First-principles data

Within DFT (r2SCAN), a Ga atom (bonded to 4 O; 3.69 Å from the defect) at an O vacancy holding one H (charge +1; as H on metal; the missing O was bonded to 1 Ga and 2 Zn; nearest metals Ga at 1.5 Å, Zn at 2.0 Å, Zn at 2.6 Å, Ga at 2.9 Å and Ga at 2.9 Å) in a-InGaZnO4 obtained at a quenching rate of 3 K ps⁻¹ (remark: not checked against measurements; a learned potential made the glass; includes a lasting rearrangement of the glass; without the cell's charged background, about 0.2 eV higher per unit of positive charge; with the core hole its sign may differ) is found to have an initial-state chemical shift of the Ga 1s binding energy from its mean in the defect-free film of -0.09 eV and a Ga 1s binding energy shift without final-state effects, relative to the same atom in the absence of the defect of -0.03 eV. Within DFT (r2SCAN), a Ga atom (bonded to 4 O; 3.78 Å from the defect) at interstitial H (charge -1; as a hydroxyl; nearest metals Ga at 2.5 Å, Ga at 2.6 Å, Ga at 2.6 Å, Ga at 2.7 Å and Ga at 3.0 Å) in amorphous Ga2O3 (remark: not checked against measurements; a learned potential made the glass; metals trap two of the electrons, and in HSE06 such forms are almost never as stable as charge +1; without the cell's charged background, about 0.2 eV higher per unit of positive charge; with the core hole its sign may differ) is found to have an initial-state chemical shift of the Ga 1s binding energy from its mean in the defect-free film of -0.28 eV and a Ga 1s binding energy shift without final-state effects, relative to the same atom in the absence of the defect of -0.23 eV.